At the r2SCAN level, monoclinic Nb2MoAl12 in Cm shows a shortest Mo–neighbor distance in the first coordination shell of 2.585 Å and a maximum distance from Mo to its first-shell neighbors of 2.840 Å.